Q: What does PET-OMat-S (machine-learned potential) give for In3P2As [No. 6]?
A: The K0 is 54 GPa.

Task: estimate the r2SCAN result for a platinum-on-gold substitution (site 1 of 3) in Sr2MgAu4In3 [No. 21] (1 in 12).
Answer: ΔE_sub -0.37 eV

Q: What does LDA give for a thin (100)-oriented layer of Mg2LaZn2 (about 9 Å thick (on the ordered crystal's own axes))?
A: The work function is 3.53 eV.

Q: What does HSE06 give for the CdZn2S3(10-10) surface [No. 157] (11.7 Å film)?
A: The valence band maximum below the vacuum level is 6.64 eV.

Task: estimate the HISS result for NbSi7N8O4 [No. 1] (close pair) (remark: doubtful: it includes the strain energy of another functional's geometry).
Answer: binding energy Eb of the defect pair (negative for attraction) -0.648 eV

Task: estimate the HISS result for the (010) surface of Cd5ZnO6 [C2/m] (14.7 Å film).
Answer: calculated Eg^dir 1.505 eV

Task: estimate the HSE06 result for the BaCa2Br6(11-20) surface [No. 162] (11.0 Å film).
Answer: calculated band gap 5.49 eV

Q: What does HSE06 give for Ta3V3CrGa [R3]?
A: The density of electronic states g(E) within roughly 0.4 eV on either side of the Fermi level is 0.736 states/eV per atom and the alloy formation enthalpy from the Pm-3 parent compounds V6CrGa and Ta6CrGa is 97.86 meV/atom.

Task: estimate the rVV10 result for a phosphorus-on-selenium substitution (site 2 of 4) in TaPt3Se8 [No. 164] (1 in 24).
Answer: density of electronic states g(E) within roughly 0.4 eV on either side of the Fermi level 0.352 states/eV per atom

Q: What does vdW-DF3-opt2 give for the RbCuTe3(0 0 1) surface [No. 15] (11.5 Å film)?
A: The density of electronic states g(E) within roughly 0.2 eV on either side of the Fermi level is 0.460 states/eV per atom.

Q: What does PBEsol give for Cs2Pt2NiSe4 [No. 69]?
A: The formation enthalpy is -0.69 eV atom⁻¹.

Task: estimate the PBEsol result for Mn substituting for Ni (site 2 of 7) in PtNi7Ge5Si3 [Pm] (1 in 14).
Answer: density of electronic states g(E) within roughly 0.4 eV on either side of the Fermi level 0.336 states/eV per atom, spin polarisation near the Fermi level -9.29 %, net μ_spin per cell 1.052 μB and maximum local spin moment 1.182 μB